ordered Si<sub>0.5</sub>Ge<sub>0.5</sub> in Pmma by PET-MAD-S 1.6 (machine-learned potential) → Debye temperature from elastic constants 416.6 K
Al2 C1 Sr4 in I4<sub>1</sub>/amd by SevenNet-l3i5 (machine-learned potential) (remark: without LO-TO splitting) → top zone-centre optical mode 395 cm-1